Computed values

With DFT (r2SCAN), we obtain for the (110) NbRh4In3 surface (Im-3m) (slab: large) an O adsorption energy (r2SCAN) of -1.20 eV, an E_ads of CO (r2SCAN) of -1.61 eV and a difference in adsorption energy (O minus CO) at the r2SCAN level of 0.404 eV.
With DFT (r2SCAN), we obtain for the (010) Cu2SiTe3 surface (Cc) an IP of 4.64 eV.